- TlBiSeTe (R3m), (11-20) surface, 8.7 Å film: GGA-PBE surface energy 0.3 J/m²
- Ge₂NPO (Cc), (010) surface, 9.3 Å thin film: AM05 (remark: doubtful: it includes the strain energy of another functional's geometry) surface energy 0.9 J/m²
- Ba₂Li₂CS (P6̄m2), (112̄0) surface, 8.3 Å thin film: GGA-PBEsol surface energy 0.5 J/m²
- Zn₆As₃BrCl₂ (P31m), (101̄0) surface, 18.5 Å thin film: r2SCAN meta-GGA surface energy 0.1 J/m²
- K₂PbSiTe₄ (C2/m), (010) surface, 10.5 Å thin film: PET-MAD-S 1.6 (machine-learned potential) surface energy 0.0 J/m²
- Pd₂Ni₃ (C2/m), (001) surface, 10.9 Å thin film: DFT-LDA surface energy 2.7 J/m²
- Co₂ZrSi₂ (I4/mmm), (100) surface, 3.7 Å thin film: PET-OMat-S (machine-learned potential) surface energy 2.3 J/m²
- perovskite barium zirconium sulfide, (001) surface, 10.6 Å thin film: MACE-MPA-0 (machine-learned potential) surface energy 0.5 J/m²
- ThNi (Pnma), (100) surface, 13.9 Å film: GGA-PBEsol surface energy 1.7 J/m²
- GeSiN₂O (P2₁), (100) surface, 14.4 Å thin film: GGA-PBE (remark: doubtful: it includes the strain energy of another functional's geometry) surface energy 1.6 J/m²
- zincblende zinc sulfide, (110) surface, 5.7 Å thin film: DFT-LDA (remark: doubtful: it includes the strain energy of another functional's geometry) surface energy 0.7 J/m²
- ordered Hf₀.₅Ti₀.₅C (P4/mmm), (110) surface, 11.2 Å thin film: rev-vdW-DF2 (remark: doubtful: it includes the strain energy of another functional's geometry) surface energy 1.9 J/m²
- NaBi (P4/mmm), (110) surface, 4.8 Å thin film: GGA-PBEsol (remark: doubtful) surface energy 0.3 J/m²
- Sc₅GaN₆ (C2/m), (100) surface, 6.8 Å thin film: PET-MAD-S 1.6+D3(BJ) (machine-learned potential) surface energy 1.7 J/m²
- Al2PSb (P3m1), (11-20) surface, 18.4 Å film: r²SCAN+D3(BJ) (remark: doubtful: it includes the strain energy of another functional's geometry) surface energy 0.6 J/m²
- HfMo₂Si₆ (C222), (001) surface, 19.5 Å thin film: GGA-PBEsol surface energy 2.3 J/m²
- Ga₃AsN₂ (Cmc2₁), (110) surface, 10.3 Å thin film: WC (remark: doubtful: it includes the strain energy of another functional's geometry) surface energy 1.0 J/m²
- silicon diselenide (I4̄2d), (110) surface, 12.1 Å thin film: GGA-PBE surface energy 0.4 J/m²
- PdNi₃ (Pmmm), (110) surface, 8.3 Å thin film: SevenNet-0 (machine-learned potential) surface energy 1.4 J/m²
- ordered In₀.₅Ga₀.₅Sb (Cm), (010) surface, 11.4 Å thin film: PBEsol+D3(BJ) (remark: doubtful: it includes the strain energy of another functional's geometry) surface energy 0.8 J/m²
- TiVSi4 (Amm2), (010) surface, 5.2 Å film: AM05 (remark: doubtful: it includes the strain energy of another functional's geometry) surface energy 2.2 J/m²
- HfNi2Si2 (I4/mmm), (100) surface, 9.3 Å film: WC (remark: doubtful: it includes the strain energy of another functional's geometry) surface energy 2.6 J/m²
- hexagonal sodium bismuthide (P6₃/mmc), (0001) surface, 14.0 Å thin film: r2SCAN meta-GGA surface energy 0.4 J/m²
- Ga₃PAs₂ (Imm2), (010) surface, 11.8 Å thin film: GGA-PBEsol surface energy 0.7 J/m²